Computed values

crystal; system; theory; remark; result
CH3C(CH2)OH adsorbate on Ru(10-15); -; optB88-vdW//rev-vdW-DF2; the same calculation in rev-vdW-DF2 missed its lab check; "ΔE_ads (negative for stable adsorption) -1.93 eV; energy of formation from CH4(g), H2O(g) and H2(g) 1.38 eV"
adsorbed CF2 on 4H-SiC(0001):H with every surface Si site bearing one H; adsorbed as the whole molecule, 1.02 per square nanometre; HSE06-D3//r2SCAN+rVV10; "not checked against measurements; at best metastable, as a reacted form is lower in r2SCAN+rVV10"; binding energy to the surface (negative if bound) -0.12 eV
atomic Cl adsorbed on Mo(110) precovered with 8.0 Cl per nm²; 1.12 nm² cell; optB88-vdW//rev-vdW-DF2; "the same calculation in rev-vdW-DF2 missed its lab check on clean surfaces; the layer rearranges into a higher form than its reference, and a lower one may exist"; "ΔE_ads (negative for stable adsorption) -3.27 eV; change in adsorption energy relative to the clean surface (positive = weaker binding) 1.10 eV"
OH adsorbed on fluorinated monoclinic HfO2(001) with 7.6 bridging F per nm²; adsorbed as the whole molecule, 0.95 per square nanometre; rev-vdW-DF2//r2SCAN+rVV10; "not checked against measurements; one of several forms of this termination; the surface is metastable, as it has a lower form"; binding energy to the surface (negative if bound) -1.49 eV
CH2F2 adsorbate on Ir(211); -; rev-vdW-DF2; this method missed its lab check; "ΔE_ads (negative for stable adsorption) -0.28 eV; energy of formation from HF(g), CH4(g) and H2(g) 1.42 eV"
Pt(MeCp)Me3 adsorbed on amorphous Al2O3 with 7.2 OH per nm²; adsorbed as the whole molecule, 0.90 per square nanometre; HSE06-D3//r2SCAN+rVV10; "not checked against measurements; one small patch, and a learned potential made the glass; the surface is metastable, as it has a lower form"; binding energy to the surface (negative if bound) -1.09 eV
ZnEt2 adsorbed on β-Si3N4(0001) with 6.0 OH and 6.0 NH per nm²; coverage 0.67 per nm², intact; RPBE-D3//r2SCAN+rVV10; "not checked against measurements; the surface is metastable, as it has a lower form"; binding energy to the surface (negative if bound) -0.51 eV
atomic nitrogen adsorbate on unpassivated NiAl(110); adsorbate surface density 1.08 × 10¹⁸ m⁻²; rev-vdW-DF2; "the same calculation in r2SCAN+rVV10 missed its lab check; a bond of the surface opens"; "binding energy to the surface (negative if bound) -5.57 eV; E(adsorbate/surface) − E(surface) − ½E(N2) -0.42 eV"
O3 on a GaN(0001) slab with OH on three out of four top Ga atoms and H2O on the others; adsorbed as the whole molecule, 0.95 per square nanometre; HSE06-D3//r2SCAN+rVV10; "not checked against measurements; the slab has an unscreened polarization field; the surface is metastable, as it has a lower form"; binding energy to the surface (negative if bound) -0.20 eV
adsorbed WCl5 on TMS-capped α-cristobalite SiO2(101), 2.4 O-TMS/nm² and 2.4 OH/nm²; adsorbed as the whole molecule, 0.61 per square nanometre; rev-vdW-DF2//r2SCAN+rVV10; "not checked against measurements; distant slab atoms move, so it may depend on the cell's size; one of several forms of this termination"; binding energy to the surface (negative if bound) -0.64 eV
AlH2I on the Al-terminated (001) surface of θ-phase CuAl2; -; RPBE//rev-vdW-DF2; the same calculation in rev-vdW-DF2 missed its lab check; "ΔE_ads (negative for stable adsorption) -1.32 eV; reaction energy of formation from solid aluminum, gaseous HI and gaseous H2 -1.44 eV"
CH3CH2CH2CH3 on the Mo/Si-terminated (110) surface of tetragonal MoSi2; -; optB88-vdW//rev-vdW-DF2; the same calculation in rev-vdW-DF2 missed its lab check; "ΔE_ads (negative for stable adsorption) -0.62 eV; formation energy ΔE_f with respect to gaseous CH4 and H2 1.34 eV"